Calculated properties

r2SCAN predicts that monoclinic Na3CuF7 in Cm has a nearest neighbours (Cu–F) of 1.88 Å and a nearest neighbours (Na–F) of 2.17 Å.

r2SCAN gives rhombohedral BaNiSn2 in R-3m a nearest neighbours (Ni–Sn) of 2.67 Å and a nearest neighbours (Ba–Sn) of 3.50 Å.

r²SCAN+rVV10 gives trigonal RbLaZnBr6 in P-31c a nearest neighbours (Zn–Br) of 2.63 Å, a nearest neighbours (La–Br) of 2.94 Å and a nearest neighbours (Rb–Br) of 3.36 Å.

r2SCAN gives triclinic AgTeO4 in P-1 a nearest neighbours (Te–O) of 1.88 Å and a nearest neighbours (Ag–O) of 2.08 Å.

r²SCAN+rVV10 gives Sb2Po2Se in R-3m a nearest neighbours (Sb–Se) of 3.02 Å and a nearest neighbours (Sb–Po) of 3.06 Å.

r²SCAN+rVV10 predicts that monoclinic Ag(C6H4N2)2(NO3) in C2 has a nearest neighbours (C–H) of 1.08 Å, a nearest neighbours (C–N) of 1.16 Å, a nearest neighbours (O–N) of 1.25 Å, a nearest neighbours (C–C) of 1.38 Å and a nearest neighbours (Ag–N) of 2.20 Å.

r2SCAN predicts that Na3Ca(BO3)2 in P-3m1 has a nearest neighbours (B–O) of 1.36 Å, a nearest neighbours (Ca–O) of 2.31 Å and a nearest neighbours (Na–O) of 2.33 Å.

r2SCAN gives anglesite (PbSO4) a nearest neighbours (S–O) of 1.46 Å and a nearest neighbours (Pb–O) of 2.59 Å.

r2SCAN gives rhombohedral YTa2Fe9 in R-3m a nearest neighbours (Fe–Fe) of 2.39 Å, a nearest neighbours (Ta–Fe) of 2.81 Å and a nearest neighbours (Y–Fe) of 2.85 Å.

r2SCAN predicts that In2S3 in P21/m has a nearest neighbours (In–S) of 2.41 Å.

r2SCAN predicts that tetragonal AlNbO4 in I41md has a nearest neighbours (Al–O) of 1.87 Å and a nearest neighbours (Nb–O) of 1.92 Å.

r²SCAN+rVV10 predicts that monoclinic C12H14CoN4O6S2 in P21/c has a nearest neighbours (O–H) of 0.97 Å, a nearest neighbours (C–H) of 1.08 Å, a nearest neighbours (C–N) of 1.17 Å, a nearest neighbours (O–N) of 1.32 Å, a nearest neighbours (C–O) of 1.35 Å and a nearest neighbours (C–S) of 1.63 Å.